Calculated properties

| formula | space group | system | functional | remark | result |
|---|---|---|---|---|---|
| dissociation of an isolated B2Cl4 molecule into BCl2BCl and Cl⁻ upon capture of a free electron | - | parent molecule: diboron tetrachloride | CCSD(T)//ωB97X-D3(BJ) | not checked against measurements | thermodynamic energy threshold E_thr at 0 K 1.24 eV |
| CH2CH2CH2CH2CH2CH2CH2CH ring adsorbed on Rh(111) | - | - | rev-vdW-DF2 | - | minimum bond length from adsorbed-species carbon to surface rhodium 2.12 Å; longest carbon-carbon bond length in the adsorbate 1.54 Å |
| wurtzite AlN with Mg on 25% of the cation sites and Ta on 12.5% of the cation sites | - | (0001) film at +2% biaxial strain, one quasi-random Al30Mg12Ta6N48 cell | LDA | not checked against measurements | a-axis length 3.265 Å; cell length c 4.873 Å |
| cleavage of a bond to H in BH2N(C(CH3)(NCH3))(CH3)* forming BHN(C(CH3)(NCH3))(CH3)* and H* on ruthenium (0001) | - | - | harmonic transition-state theory on RPBE//rev-vdW-DF2 | - | log10 of the forward rate constant in s⁻¹ at 200 °C 12.3; log10 of the forward rate constant in s⁻¹ at 300 °C 12.5; log10 of the forward rate constant in s⁻¹ at 400 °C 12.7; log10 of the site-normalized backward rate constant in s⁻¹ at unit coverages, 300 °C 10.8; log10 γ at 300 °C, γ = reaction probability per gas-surface collision 0.0 |
| binding of F⁻ to [LaF3(H2O)5] in water to give [LaF4(H2O)3]⁻ and 2 H2O | - | - | PBE0-D3(BJ)/SMD//B3LYP-D4 with no outer waters | the same calculation in ωB97M-V/SMD missed its lab check; the method's mean absolute error on like measurements is 8.8 log units | log K for binding at 25 °C 12.2 |
| RuCp2 adsorbed on GaN(0001), with NH2 on three in four of the top Ga atoms and NH3 on the rest | - | intact molecule, surface coverage 0.95 nm^-2 | ωB97M-V//r²SCAN+rVV10 | not checked against measurements; the slab has an unscreened polarization field | E_ad (negative values indicate attraction to the surface) -0.59 eV |
| gas-phase reaction Ta(CH3O)5 → Ta(CH3O)3(HCHO) + CH3OH | - | - | r²SCAN+rVV10//PBE0-D3(BJ) | not checked against measurements | ΔH_rxn at 298 K 192.8 kJ/mol |
| Re | P63/mmc | V_{Re} migration, diffusion of the material's own atoms | PBEsol on r²SCAN geometries | not checked against measurements | migration barrier in all three dimensions 1.77 eV |
| low-density amorphous InGaZnO4 (5.53 g/cm³) | - | Zn atom (neighbours O at 1.87, 1.94, 1.95 and 2.06 Å; nearest metal Ga at 2.87 Å; 3.35 Å from the defect) at interstitial H (charge 0; as H on metal; nearest metals Zn at 1.8 Å, Zn at 1.8 Å, Zn at 2.5 Å, Zn at 2.6 Å and Ga at 2.8 Å) | LAK on r²SCAN geometries | a learned potential made the glass; the structure isn't a minimum in HSE06; this form is never the stable one in HSE06 | l = 0 component of the spin population in the atom's PAW augmentation sphere -0.002 electrons; p contribution to the atom's net spin in its projector augmented-wave (PAW) sphere 0.000 electrons; d-projected spin population within the atomic PAW sphere 0.010 electrons |
| α-cristobalite SiO2(101) with 4.9 single silanols per nm² | - | bis(ethylcyclopentadienyl)ruthenium adsorbed on a full inhibitor layer of (dimethylamino)trimethylsilane (bound by SiMe3(NMe2) + H* → SiC3H9* + C2H7N; 2.5 per nm²), less one molecule per cell,, 1.63 nm² cell | transition-state theory on rev-vdW-DF2//r²SCAN+rVV10 | not checked against measurements; with estimated vibrations | molecular desorption activation energy from the local Arrhenius slope at 250 °C 0.63 eV; base-10 logarithm of the rate constant for desorption of the intact molecule in s⁻¹ at 150 °C 10.7; base-10 logarithm of the rate constant for desorption of the intact molecule in s⁻¹ at 250 °C 12.2 |
| isolated neutral Kr–Pb diatomic system | - | pair potential normalized to the Coulomb repulsion of the bare nuclei, lowest electronic state obtained | scalar-relativistic r²SCAN | not checked against measurements; lacks spin-orbit coupling, which matters here | screening function at an interatomic distance of 1.1 Å 0.00458; screening function at an interatomic distance of 1.2 Å 0.00335; screening function at an interatomic distance of 1.3 Å 0.00248; screening function at an interatomic distance of 1.4 Å 0.00185; screening function at an interatomic distance of 1.5 Å 0.00138; screening function at an interatomic distance of 1.6 Å 0.00103 |
| clean W(110) | - | ordered monolayer of the carboxylic acid C13H26O2 (R-COOH → RCOO* + ½ H2, R = dodecyl), 3.54 molecules/nm², 1 per cell | rev-vdW-DF2 | not checked against measurements | substrate workfunction (WF) before SAM deposition 5.07 eV |
| a Si vacancy near the interface of pseudomorphic Si0.75Ge0.25 on Si(001) | - | 0.7 Å into the Si from interface 1, at a site bonded to 4 Si | TASK | one site in one model; a nearby site is lower; a lower state of another sort isn't counted; the same calculation in HSE06 missed its lab check | defect transition level (0/-1) above E_V of Si0.75Ge0.25 0.36 eV; defect transition level (-1/-2) above E_V of Si0.75Ge0.25 0.34 eV |
| Mo(110) slab with a p(2×1) array of O adatoms in threefold-coordinated hollows (½ monolayer) | - | O atom (bonded to H and C, and to 2 Mo of the surface) of intact adsorbed hexafluoroacetylacetone (enol), adsorbed at a surface density of 0.89 × 10¹⁴ per cm² | r²SCAN ΔSCF on r²SCAN+rVV10 geometries | not checked against measurements; at best metastable, as a reacted form is lower | core-level O 1s binding-energy shift (relative to O bonded to H and C in gaseous Hhfac, after adding the adsorbate-free surface's work function) -1.60 eV; initial-state part of the O 1s shift (relative to O bonded to H and C in gaseous Hhfac, after adding the adsorbate-free surface's work function) 1.12 eV; final-state (screening) part of the O 1s shift (relative to O bonded to H and C in gaseous Hhfac, after adding the adsorbate-free surface's work function) -2.72 eV |
| H2S adsorbed on the clean Ag(111) surface | - | intact molecule, surface coverage 0.87 nm^-2 | r²SCAN+rVV10 | - | min. d(S–Ag), adsorbate S to surface Ag 2.75 Å; largest-magnitude change in S-H bond length on adsorption (signed) 0.005 Å |
| gas-phase dissociative electron attachment e⁻ + MoCp(OH)2 → Mo(OH)2 + Cp⁻ | - | - | ωB97M-V//ωB97X-D3(BJ) | not checked against measurements; a ground state's spin is unsure | thermodynamic energy threshold E_thr at 0 K 1.82 eV |